{"compound": "Co₄NiSi₁₀", "space_group": "Immm, no. 71", "system": "shear strain of +1.8% between the [100] and [001] directions", "method": "DFT-PBEsol", "density of states within about 0.4 eV of the Fermi level [states/eV per atom]": 0.278, "energy relative to the unstrained cell [meV/atom]": 0.632, "shear stress [GPa]": 0.912}
{"compound": "Al₂PCl", "space_group": "Pmn2₁, no. 31", "method": "PBE+D3", "calculated band gap [eV]": 0.59}
{"compound": "CsCNTe", "space_group": "Pnma, no. 62", "method": "HSE06@PBE", "calculated band gap [eV]": 3.96}
{"compound": "ScIn₂AlO₆", "space_group": "R3, no. 146", "system": "uniaxial ε_[1-100] = +3%, ε⊥ = 0", "method": "DFT-PBEsol", "calculated band gap [eV]": 2.37}
{"compound": "FePtSb", "space_group": "P-62m", "system": "at 4 GPa", "method": "DFT-PBE", "change in volume [%]": -3.236}
{"compound": "AuCd₃", "space_group": "Pm-3m, no. 221", "system": "(001) biaxial strain, ε = +1.6%", "method": "MACE-MPA-0 (machine-learned potential)", "energy relative to the unstrained cell [meV/atom]": 1.999, "mean in-plane stress, positive in tension [GPa]": 0.936}
{"compound": "Zr3Cu4Ge2", "space_group": "P-62m", "method": "PET-MAD-S 1.6 (machine-learned potential)", "volume [Å³ per atom]": 15.8}
{"compound": "ordered Cd₀.₅Hg₀.₅Se", "space_group": "R3m, no. 160", "method": "PBE+rVV10L", "calculated band gap [eV]": 0.00}